According to GGA-PBE, a v_Fe⁰ center in marcasite iron ditelluride (cell size N_atoms = 24) has an average DOS within approximately ±0.4 eV of the Fermi level of 0.503 states/eV per atom.
According to AM05, NbMoGe2Si2 (space group No. 1) has an average DOS within approximately ±0.4 eV of the Fermi level of 0.291 states/eV per atom.
At the GGA-PBE level, a Ge_Al center in FeAl2B6 (space group No. 166) (6.25% Ge doping) shows an average DOS within approximately ±0.4 eV of the Fermi level of 0.211 states/eV per atom, a spin polarization near EF of 30.71 %, a total spin moment per cell of 14.71 μB and a highest spin moment of any atom of 1.760 μB.
At the GGA-PBE level, ordered EuHg0.5Cd0.5 (space group No. 139) (remark: doubtful) shows an average DOS within approximately ±0.4 eV of the Fermi level of 1.886 states/eV per atom and a spin polarization near EF of 67.38 %.
According to GGA-PBE, V3CrTe6 (space group R-3) has an average DOS within approximately ±0.4 eV of the Fermi level of 0.727 states/eV per atom, a spin polarization near EF of 75.60 % and a highest spin moment of any atom of 3.098 μB.
At the GGA-PBEsol level, a N_C⁰ center in HfMoCN (space group No. 156) (cell size N_atoms = 36) shows an average DOS within approximately ±0.4 eV of the Fermi level of 0.361 states/eV per atom.
According to GGA-PBEsol, a Ru_V center in vanadium(IV) oxide(R) (1-in-8 replacement) has an average DOS within approximately ±0.4 eV of the Fermi level of 0.516 states/eV per atom, a spin polarization near EF of 55.86 %, a total spin moment per cell of 4.589 μB and a highest spin moment of any atom of 0.847 μB.
At the GGA-PBEsol level, rock-salt scandium(III) nitride shows an average DOS within approximately ±0.4 eV of the Fermi level of 0.040 states/eV per atom.
According to DFT-LDA, a v_Re⁰ center in WReO6 (space group No. 123) (cell size N_atoms = 32) (remark: doubtful) has an average DOS within approximately ±0.4 eV of the Fermi level of 0.443 states/eV per atom.
At the r2SCAN meta-GGA level, an Au_Mg center in CuMg (space group No. 221) (1-in-16 replacement) shows an average DOS within approximately ±0.4 eV of the Fermi level of 0.273 states/eV per atom.
At the r2SCAN meta-GGA level, a Cd_Pb center in La5Pb3 (space group No. 193) (8.33% Cd doping) shows an average DOS within approximately ±0.4 eV of the Fermi level of 0.948 states/eV per atom.
At the WC level, TiHfCN (space group No. 99) shows an average DOS within approximately ±0.4 eV of the Fermi level of 0.272 states/eV per atom.
At the GGA-PBE level, an Y_Hf center (next to 6 Si and 4 Ta) in HfTaSi (space group No. 38) (12.5% Y doping) (remark: doubtful: the average over energy may be far from the value at the Fermi level itself, and can even change the other way) shows an average DOS within approximately ±0.4 eV of the Fermi level of 0.682 states/eV per atom.
At the r2SCAN meta-GGA level, ScCuSi (space group P-62m) shows an average DOS within approximately ±0.4 eV of the Fermi level of 0.205 states/eV per atom.
At the GGA-PBEsol level, Hf2ZrCN2 (space group No. 164) shows an average DOS within approximately ±0.4 eV of the Fermi level of 0.286 states/eV per atom.
At the GGA-PBE level, a Pb_Na center in C15 Au2Na (1-in-8 replacement) shows an average DOS within approximately ±0.4 eV of the Fermi level of 0.315 states/eV per atom.